First-principles data

rVV10 predicts that a neutral S antisite on the Ti site (S_Ti) (next to 6 S) in Ti2Pt3S5Se5 (P3m1, No. 156) (45-atom cell, from the pure elements) has an energy of formation of 4.88 eV.
DFT-PBEsol gives Nb2Te3 (C2/m) a unit-cell parameter a of 14.92 Å, a unit cell dimension b of 3.643 Å, a c of 10.51 Å, a calculated density of 7.973 g/cm^3, a nearest-neighbor distance averaged over all atoms of 2.772 Å and a lattice angle β of the conventional cell of 124.0 deg.
DD-RSH-CAM predicts that Bi substituting for Te (next to 1 Ag and 2 In) in AgIn4AlTe8 (P-42m) (1 in 16) has a highest spin magnetic moment among all atomic sites of 0.344 μ_B.
r2SCAN+D3(BJ) gives a neutral missing Hf atom (V_Hf) (site 2 of 2) in Sc3InHf2N6 (Pm, No. 6) (24-atom cell, from the pure elements) (remark: doubtful: it includes the strain energy of another functional's geometry) an energy of formation of 3.87 eV.
DFT-PBEsol gives a neutral Ga antisite on the La site (Ga_La) in La2Ni4InGa3 (P-4m2, No. 115) (30-atom cell, from the pure elements) an energy of formation of 2.90 eV.
DFT-PBEsol predicts that a Sb dopant on a P site (Sb_P) (site 3 of 4) in ordered InP0.5As0.5 (P3m1, No. 156) (1 in 12) has a substitutional energy of 0.41 eV.
DFT-PBEsol gives a (001) film of HfCoAl2 (about 13 Å thick (on the ordered crystal's own axes), with Ga for the outermost Al) a calculated bandgap of 0.00 eV.
HSE03 predicts that the (11-20) face of Sr2PdAl (R3m, No. 160) (4.4 Å film) (remark: doubtful) has an average DOS within approximately ±0.2 eV of the Fermi level of 0.620 states/eV per atom.
hybrid DFT (HSE06) predicts that Ti4Nb3Pt2 (P-3m1, No. 164) has an average DOS within approximately ±0.4 eV of the Fermi level of 0.489 states/eV per atom.
hybrid DFT (HSE06) predicts that Nb10Mo (C2/m, No. 12) has an average DOS within approximately ±0.4 eV of the Fermi level of 1.102 states/eV per atom.
vdW-DF2 gives NiAs-type vanadium(II) sulfide (P63/mmc, No. 194) a calculated bandgap of 0.00 eV.
DFT (r2SCAN) gives a Sn dopant on an Al site (Sn_Al) in In7AlAs3Sb5 (P3m1, No. 156) (1 in 4) a substitutional energy of 0.72 eV.
HISS predicts that the (010) face of MgZn3SeTe3 (Cm, No. 8) (8.5 Å film) (remark: doubtful: it includes the strain energy of another functional's geometry) has a surface energy γ of 0.27 J/m^2.
DFT (r2SCAN) gives F substituting for B in AlB2 (P6/mmm) (1 in 36) an average DOS within approximately ±0.4 eV of the Fermi level of 0.116 states/eV per atom.
DFT-PBEsol gives the (110) face of Ti3TaCoAl5 (P4mm, No. 99) (7.9 Å film) a work function of 4.22 eV.
DFT-PBEsol gives the (100) surface of TiFe2Co5 (I4/mmm) (9.6 Å film) (remark: doubtful) a surface energy γ of 2.65 J/m^2.
hybrid DFT (HSE06) predicts that a Ge dopant on a Ga site (Ge_Ga) in AuGaS2 (Cc, No. 9) (1 in 8) has a calculated largest gap near E_F of 0.720 eV, a calculated E_gap (HOMO-LUMO) of 0.720 eV, a total spin magnetic moment of the cell of 1 μ_B and a highest spin magnetic moment among all atomic sites of 0.176 μ_B.
DFT (r2SCAN) predicts that the (100) face of ordered Ba0.75Sr0.25 (C2/m, No. 12) (6.1 Å film) has a work function of 2.22 eV.
hybrid DFT (HSE06) predicts that the (010) surface of HfNbTi2O8 (Cmmm) (10.0 Å film) (remark: doubtful: it includes the strain energy of another functional's geometry) has a surface energy γ of 0.63 J/m^2.
MACE-MPA-0 (machine-learned potential) predicts that SrCoSeO6 (P312, No. 149) has a stiffness matrix element C44 of 31.88 GPa, a Hill-averaged Poisson ratio of 0.313, a longitudinal wave velocity of the polycrystalline aggregate of 5.689 km/s, a transverse acoustic velocity v_T in polycrystalline form of 2.970 km/s and a Debye temperature from elastic constants of 423.8 K.
PET-OMAD-S (machine-learned potential) gives the (100) face of Ba6Au2Al (Fmmm, No. 69) (11.4 Å film) a surface energy γ of 0.31 J/m^2.
r2SCAN+SOC gives a Sc dopant on a Ti site (Sc_Ti) (3-fold site) in Hf2Ti3Al2C3 (R-3m, No. 166) (1 in 12) an average DOS within approximately ±0.4 eV of the Fermi level of 0.318 states/eV per atom.
HSE03 gives a sheet of TaMoS2Te2 (Pm, No. 6) (1 layer) (remark: doubtful) a work function of 4.97 eV.
PET-OMat-S (machine-learned potential) predicts that a neutral Co antisite on the Ge site (Co_Ge) in Fe12CoGe3 (Pm-3m, No. 221) (32-atom cell, from the pure elements) has an energy of formation of 0.13 eV.
hybrid DFT (HSE06) predicts that the (110) face of barium polonide (Fm-3m, No. 225) (12.5 Å film) has a calculated lowest direct band-gap energy E_dir of 1.733 eV.
r2SCAN+D3(BJ) gives Cu3Al2InSe6 (C2, No. 5) (remark: doubtful) an ε(0) of 10.0.
DFT-PBEsol gives a S dopant on a Br site (S_Br) in potassium bromoplatinite (P4/mmm, No. 123) (1 in 16) a total spin magnetic moment of the cell of 1 μ_B.
DFT (LDA) gives a Ge dopant on a Si site (Ge_Si) in Sc2Co3Si (P63/mmc, No. 194) (1 in 6) (remark: doubtful: it includes the strain energy of another functional's geometry) a substitutional energy of 0.57 eV.
DFT-PBEsol predicts that the (100) face of SrCuTaS4 (P21/m, No. 11) (11.1 Å film) has a surface energy γ of 1.17 J/m^2.
r2SCAN+D3(BJ) predicts that a Zr dopant on an Y site (Zr_Y) in YHOS (P21/m, No. 11) (1 in 8) has a total spin magnetic moment of the cell of 1 μ_B and a highest spin magnetic moment among all atomic sites of 0.452 μ_B.
DFT (r2SCAN) gives the (10-11) face of Yb5Si3 (P63/mcm, No. 193) (4.8 Å film) a nearest-neighbor distance averaged over all atoms of 2.783 Å, a z_max − z_min of the slab's atomic positions of 4.419 Å and a shortest interatomic distance of 2.556 Å.
DFT (r2SCAN) predicts that CaMg5InGa (C2/c, No. 15) has an average DOS within approximately ±0.4 eV of the Fermi level of 0.314 states/eV per atom.